1. LaNiRuSi2 in I-4m2, no. 119: r²SCAN electric field gradient (EFG) Vzz at silicon nuclei -2.77 ×10²¹ V/m², silicon electric field gradient (EFG) asymmetry parameter 0.89
2. BaAg2O2 in I41/amd: r2SCAN+SOC SO split-off energy 0.24 eV, valence-band spin-splitting energy 0.00 meV, α (VB spin splitting) 0.00 eV Å, spin splitting of the conduction band 0.00 meV, SOC-induced spin-splitting parameter α (conduction band) 0.00 eV Å
3. KBaAsO4 in Pnma: r²SCAN electron effective mass along [001] 0.46 m_e, me* along b 0.47 m_e, electron effective mass along the a axis 0.47 m_e
4. NbSb2 in C2/m, no. 12, 121Sb nuclear gamma resonance (NGR) spectrum: r²SCAN average Mössbauer isomer shift (IS) referenced to InSb 0.13 mm/s
5. RbLaMgTe3 in Cmcm: r2SCAN+rVV10 shifted to the HSE06 gap computed onset energy in excess of the band gap Eg 0.18 eV, direct optical absorption onset E_onset at 10 μm⁻¹ 3.02 eV, direct-transition absorption coefficient α(589 nm) 0.00 per μm, limiting efficiency of a 0.5-micrometre-thick solar cell based on the direct absorption spectrum 8.8 %
6. C16H18S2 in P-1: r2SCAN+rVV10 average C Bader charge -0.05 e, average H Bader charge 0.04 e, average S Bader charge 0.04 e
7. YMnAl in Imma: r²SCAN ratio of absorption cross-section to particle volume for a small sphere suspended in water at wavelengths of 400 to 700 nm 20 μm²/μm³, ratio of absorption cross-section to particle volume for a small sphere suspended in water at wavelengths of 700 to 1350 nm 5.7 μm²/μm³
8. La3Al3Ge2 in Cmcm, no. 63: r²SCAN density of states at the Fermi level 0.57 per eV per atom
9. C4H6B12Cs2I12N2 in C2/m, no. 12: r2SCAN+rVV10 number of 5p electrons per cesium atom in filled states 6.0, DOS-weighted average of E − E_VBM over occupied Cs 5p states -7.39 eV, number of 2p electrons per boron atom in filled states 2.0, DOS-weighted average of E − E_VBM over occupied B 2p states -4.67 eV, number of 2p electrons per carbon atom in filled states 2.7, DOS-weighted average of E − E_VBM over occupied C 2p states -5.57 eV
10. YZn11Ge in C2/m, no. 12: r²SCAN imaginary dielectric function ε2 (interband only) at 0.5 eV 81, imaginary dielectric function ε2 (interband only) at 0.75 eV 57, imaginary dielectric function ε2 (interband only) at 1 eV 56, imaginary dielectric function ε2 (interband only) at 1.25 eV 53, imaginary dielectric function ε2 (interband only) at 1.5 eV 44, imaginary dielectric function ε2 (interband only) at 2 eV 39
11. MgAg2Al in P4/mmm, no. 123: r²SCAN density of states at the Fermi level 0.21 per eV per atom
12. orthorhombic perovskite KCaF3: r²SCAN conduction-band effective mass 0.57 m_e
13. Pd4Pt4Ag in I4/mmm: r²SCAN real permittivity ε′ at 633 nm -19, imaginary permittivity ε″ at 633 nm 19
14. Ta2Be3Al in P63/mmc, no. 194: r²SCAN formation energy per atom -0.3 eV atom⁻¹
15. Rh5Pt4Ga4 in I4/m: r²SCAN spectral width of the indefinite-permittivity range 0.00 eV, average interband ε₂ between 800 and 2500 nm 57
16. IrPd2Zn8 in Immm, no. 71: r²SCAN unscreened free-electron (Drude) plasma energy 5.55 eV, lowest bare plasma energy over all polarisations 4.54 eV, lowest-energy plasmon 13.68 eV, −Re(ε)/Im(ε) at a wavelength of 633 nm 0.21, total solar absorptance of an opaque surface 38 %, daylight transmittance of a 10 nm film 28 %